{"formula": "lone cobalt adatom on a pseudomorphic Ni monolayer film on Ru(0001)", "xc": "transition-state theory on RPBE with PBEsol's prefactor", "remark": "not checked against measurements; it's partly embedded in the top layer; the added element's arrangement is assumed; only a scale, as the barrier is under 3 kT", "rate per path of hopping in the easiest direction (400 °C) [s⁻¹]": 3.6e+11}